First-principles data

We ran SevenNet-0 (machine-learned potential) on MnFe₇Pt₃Ni₃ (space group P4mm) (remark: doubtful: the cell is unstable against strain in DFT) and found that its Voigt–Reuss–Hill shear modulus is 64.25 GPa, its E_Hill is 172.8 GPa, its C11 is 280.3 GPa, its C12 is 117.1 GPa, its C13 is 156.6 GPa and its C33 is 248.5 GPa.

We ran DFT-HSE06 on LiCdInTe₂Se (space group P1) and found that its Voigt–Reuss–Hill shear modulus is 13.77 GPa, its E_Hill is 35.85 GPa, its energy relative to the composition-weighted average of LiCdInSe₃ and LiCdInTe₃ in their Cm forms is -6.577 meV atom⁻¹, its VRH Poisson's ratio is 0.301, its longitudinal acoustic velocity (polycrystalline average) is 3.113 km/s and its polycrystalline shear wave velocity is 1.660 km/s.

We ran DFT-PBEsol on Cs₂NiBr₅ (space group I4mm) and found that its Voigt–Reuss–Hill shear modulus is 5.48 GPa, its E_Hill is 14.11 GPa, its C11 is 16.43 GPa, its C12 is 6.81 GPa, its C13 is 9.09 GPa and its C33 is 16.68 GPa.

When La4Zr3ScBi2Sb2 (space group C2) is calculated with PET-OMat-S (machine-learned potential), the Voigt–Reuss–Hill shear modulus is 28.41 GPa, the E_Hill is 74.25 GPa, the highest Γ-point phonon frequency of the simulation cell is 207.9 1/cm, the VRH Poisson's ratio is 0.307, the longitudinal acoustic velocity (polycrystalline average) is 3.729 km/s and the polycrystalline shear wave velocity is 1.970 km/s.

When Ba₂LaRh (space group P4/nmm) is calculated with PET-OMat-S (machine-learned potential), the Voigt–Reuss–Hill shear modulus is 10.11 GPa, the E_Hill is 25.35 GPa, the C11 is 40.58 GPa, the C12 is 13.65 GPa, the C13 is 5.92 GPa and the C33 is 27.17 GPa.

We ran PET-OMat-S (machine-learned potential) on TaV₂Ni (space group Ama2) and found that its Voigt–Reuss–Hill shear modulus is 86.27 GPa, its E_Hill is 223.9 GPa, its highest Γ-point phonon frequency of the simulation cell is 339.5 1/cm, its energy relative to the composition-weighted average of Ta₃Ni and V₃Ni in their Pm3̄n forms is 29.21 meV atom⁻¹, its VRH Poisson's ratio is 0.298 and its longitudinal acoustic velocity (polycrystalline average) is 5.432 km/s.

When InAl₂NP₂ (space group Imm2) is calculated with MACE-MPA-0 (machine-learned potential), the Voigt–Reuss–Hill shear modulus is 40.14 GPa, the E_Hill is 106.2 GPa, the VRH Poisson's ratio is 0.323, the longitudinal acoustic velocity (polycrystalline average) is 6.456 km/s, the polycrystalline shear wave velocity is 3.304 km/s and the elastic-constant Debye temperature TD is 417.2 K.

We ran PET-MAD-S 1.6 (machine-learned potential) on Zr₃Ti₃Sn₂Si (space group P6̄2m) and found that its Voigt–Reuss–Hill shear modulus is 52.36 GPa, its E_Hill is 133.3 GPa, its C11 is 159.7 GPa, its C12 is 67.67 GPa, its C13 is 71.59 GPa and its C33 is 142.6 GPa.

We ran DFT-PBEsol on Cu₂Ga₄P₂Se₃S (space group C2) and found that its Voigt–Reuss–Hill shear modulus is 37.32 GPa, its E_Hill is 96.54 GPa, its highest Γ-point phonon frequency of the simulation cell is 359.9 1/cm, its energy relative to the composition-weighted average of CuGa₂PSe₂ and CuGa₂PS₂ in their I4̄m2 forms is 0.229 meV atom⁻¹, its VRH Poisson's ratio is 0.293 and its longitudinal acoustic velocity (polycrystalline average) is 5.061 km/s.

When Ga₈S₈TeSe₃ (space group Pmm2) is calculated with PET-OMat-S (machine-learned potential), the Voigt–Reuss–Hill shear modulus is 18.84 GPa, the E_Hill is 45.42 GPa, the highest Γ-point phonon frequency of the simulation cell is 363.6 1/cm, the energy relative to the composition-weighted average of Ga₂S₂Te and Ga₂S₂Se in their I41md forms is 0.941 meV atom⁻¹, the VRH Poisson's ratio is 0.205 and the longitudinal acoustic velocity (polycrystalline average) is 3.687 km/s.

We ran PET-MAD-S 1.6 (machine-learned potential) on Fr₂Se₃ (space group Cmc2₁) and found that its Voigt–Reuss–Hill shear modulus is 4.78 GPa, its E_Hill is 12.26 GPa, its VRH Poisson's ratio is 0.283, its longitudinal acoustic velocity (polycrystalline average) is 1.690 km/s, its polycrystalline shear wave velocity is 0.930 km/s and its elastic-constant Debye temperature TD is 89.46 K.

When GeSnSiC₃ (space group P1) is calculated with PET-OMat-S (machine-learned potential), the Voigt–Reuss–Hill shear modulus is 100.2 GPa, the E_Hill is 244.4 GPa, the highest Γ-point phonon frequency of the simulation cell is 928.0 1/cm, the VRH Poisson's ratio is 0.220, the longitudinal acoustic velocity (polycrystalline average) is 7.205 km/s and the polycrystalline shear wave velocity is 4.316 km/s.